Simulation summary

Ir3In [Pm-3m] by LDA → Poisson's ratio (Hill average) 0.344, longitudinal speed of sound in a polycrystal 4.747 km/s, transverse speed of sound in a polycrystal 2.316 km/s, elastic Debye temperature 313.6 K
CaLa2Zn [P4mm] by PBEsol → density of states within about 0.2 eV of the Fermi level 1.155 states/eV per atom, mean Fermi velocity 2.912 10⁵ m/s, shear modulus (Hill average) 20.38 GPa, Young's modulus (Hill average) 49.47 GPa, elastic constant C11 59.43 GPa, elastic constant C12 12.17 GPa
CoSiN2 [P63/mmc] by vdW-DF2 → volume 10.5 Å³/atom
K2HfTaO6 [Fm-3m] by LDA → energy of formation -2.96 eV/atom
CuPtAl2 [Pmmm] by PBEsol → energy of formation -0.59 eV/atom
VTaAl6 [P4/mmm] by PBEsol (remark: without LO-TO splitting) → top optical phonon 375 cm-1
SnSi3 [Cm] by PET-OMAD-S (machine-learned potential) → highest zone-centre vibration of the computed cell 452.8 cm⁻¹
GePbCSn [Cc], external pressure of 5 GPa by r²SCAN+SOC → volume 21.6 Å³/atom
Mg2NBr [R3m] by PET-OMat-S (machine-learned potential) → lowest optical phonon at the zone centre (negative if imaginary) 50.45 cm⁻¹
NdRuAsO [P4/nmm] by PET-OMat-S (machine-learned potential) → volume 17.7 Å³/atom
SnZnS2 [R3m] by r²SCAN+rVV10 → mean electron mass 0.49 m_e
Sc2SnSe4 [Fd-3m], constrained to the Sc2GeSe4 lattice by r²SCAN → mean distance to the nearest neighbour 2.686 Å, mean distance from the Sn site to its 4 nearest neighbours 2.715 Å
LaNiZn4 [P-6m2] by LDA → energy of formation -0.34 eV/atom
Zn3HgSn8 [Pm-3m] by r²SCAN+SOC (remark: doubtful) → density of states within about 0.4 eV of the Fermi level 0.301 states/eV per atom
SnSi2 [C2/m] by GW (G0W0@HSE06) → calculated smallest direct gap 1.166 eV
Bi2RuAlO6 [R-3] by PBEsol → net moment 0.10 μB/atom